DFT results

Task: estimate the LAK result for CaBSbO5 (P3121).
Answer: calculated band gap 2.17 eV

Q: What does HSE06 give for CoCu11 (C2/m) (+4.5% biaxial strain in (010), no Poisson relaxation)?
A: The N(E) within ~0.4 eV of E_F is 0.244 states/eV per atom, the spin polarization P close to the Fermi level is -4.72 % and the largest local spin magnetic moment μ_spin is 2.030 Bohr magnetons.

Q: What does PBEsol give for Mn2IrAl2B2 (Cmmm) (in the unit cell of Mn2CoAl2B2)?
A: The ⟨d_NN⟩ is 2.080 angstrom and the mean distance d_avg of the 8 nearest atoms from the Ir site is 2.505 angstrom.

Task: estimate the r²SCAN+SOC result for Fr3HCl2 (P-3m1) (remark: doubtful).
Answer: hole effective mass (harmonic mean over directions) 7.633 m_e